## tetragonal SrMnIrAs2 [I-4m2, No. 119]
DFT-r2SCAN results
d_NN(Ir–As): 2.49 Å
d_NN(Mn–As): 2.49 Å
d_NN(Sr–As): 3.28 Å

## triclinic ZnMnP2O7 [P-1, No. 2]
r2SCAN+U results
single-crystal elastic constant C44: 42.0 GPa
single-crystal elastic constant C55: 70.2 GPa
single-crystal elastic constant C66: 68.7 GPa
single-crystal elastic constant C14: 3.1 GPa
single-crystal elastic constant C15: 8.1 GPa
single-crystal elastic constant C16: -0.1 GPa